First-principles data

Within DFT (r2SCAN), the SrPdNiGa5 (010) surface (Imm2, No. 44) (thickness t = 10.7 Å) is found to have a work function of 3.9 eV.
Within DFT (r2SCAN), Ta substituting for Cu in chalcopyrite CuGaSe2 (I-42d) (1 in 8) is found to have a lattice constant a of 5.653 Å, a lattice constant c of 11.23 Å, a mean distance from the doped site to its 4 nearest neighbours of 2.461 Å and a change in volume per atom of 2.823 %.
TaMo3 (Immm, No. 71) was studied in DFT (PBEsol), where its volume equals 16 Å³/atom.
Within MACE-MPA-0 (machine-learned potential), a neutral Mg-on-Cu antisite in MgCu2SnSe4 (I-42m) (32-atom cell, from the pure elements) is found to have a defect formation energy of -1.6 eV.
The (110) surface of Rb4KF5 (I4/m) (12.4 Å film) was studied in DFT (r2SCAN), where its surface energy equals 0.3 J/m2.
Within MACE-MPA-0 (machine-learned potential), a neutral Ge vacancy in PtNi3GeSi3 (R3) (32-atom cell, from the pure elements) is found to have a defect formation energy of -0.4 eV.
Within hybrid DFT (HSE06), the Sr2LaAg6 (10-10) surface (P6/mmm, No. 191) (thickness t = 14.2 Å) is found to have a calculated band gap of 0.0 eV.
Within DFT (r2SCAN), a substitutional B impurity at the C site (site 2 of 3) in Zr8C5N3 (R-3m, No. 166) (1 out of 10) is found to have a substitution energy of 1.0 eV.
Within HSE06+D3, an ultrathin sheet of CuBiSeTe (R-3m, No. 166) (number of layers: 1) is found to have an electron affinity of 4.4 eV.
The (0001) surface of Co3Ni2 (R-3m) (10.0 Å film) was studied in DFT (r2SCAN), where its work function equals 4.8 eV.
Within DFT (r2SCAN), the (010) surface of Cs2CaCd2S4 (C2/m) (6.3 Å film) (remark: doubtful: the cell's symmetry or starting geometry may have kept it from a lower structure) is found to have an electron affinity of 2.3 eV.
MnCoZn2 (I4/mmm, No. 139) was studied in DFT (PBEsol), where its volume equals 12 Å³/atom.
Within DFT (r2SCAN), TiGeO4 (P21212, No. 18) is found to have a lattice constant a of 4.441 Å, a lattice constant b of 4.817 Å and a lattice constant c of 5.426 Å.
Within SG4, SrIrCoO6 (P312, No. 149) is found to have a bulk modulus of 103 GPa.
Within hybrid DFT (HSE06), a neutral missing Rh atom (11-fold site) in SrRh6GeAs3 (P-6m2, No. 187) (calculated in a cell of 33 atoms) is found to have a density of states within about 0.4 eV of the Fermi level of 0.340 states/eV per atom.
Within DFT (r2SCAN), HgZn4STe4 (R3m) (remark: doubtful: the gap is so narrow that the bands may be inverted) is found to have a hole mass (harmonic mean over directions) of 0.169 m_e.
Within WC, the (100) surface of orthorhombic BeSiN2 (Pna21) (10.0 Å film) is found to have an ionization energy of 5.6 eV.
A sheet of Hf2ZrTiSe8 (P2) (1 layer) was studied in HSE06+D3, where its ionization energy equals 5.9 eV.
Within hybrid DFT (HSE06), a substitutional In impurity at the Ge site in a sheet of GeS (1 out of 16) is found to have a calculated widest gap near the Fermi level of 1.520 eV, a calculated gap between filled and empty levels of 1.520 eV, a net spin moment of the cell of 1 μB and a largest spin moment on one atom of 0.207 μB.
Within GAM, a neutral Sn-on-Fe antisite (next to 12 Fe and 2 Sn) in Fe5Sn (P-3m1) (36-atom cell, Sn-rich) (remark: doubtful: it includes the strain energy of another functional's geometry) is found to have a defect formation energy of 1.4 eV.
Na2Li4W3O12 (P-1, No. 2) was studied in DFT (r2SCAN), where its highest zone-centre vibration of the computed cell equals 960.0 cm⁻¹ and its energy of mixing from Li2WO4 and Na2WO4 in the R-3 structure equals 11.43 meV/atom.
Within DFT (PBEsol), a substitutional As impurity at the Se site (3-fold site) in GaSeS (P1, No. 1) (doped with 25% arsenic) (remark: doubtful) is found to have a change in volume per atom of 3.723 %.
Within hybrid DFT (HSE06), the LiLa2TaO6 (11-20) surface (R-3, No. 148) (thickness t = 5.7 Å) (remark: doubtful: it includes the strain energy of another functional's geometry) is found to have a surface energy of 1.0 J/m2.
MgCoF4 (Cmmm, No. 65) (biaxial ε∥ = +1% on (001) ≡ {001}_tet) was studied in WC, where its largest spin moment on one atom equals 2.628 μB.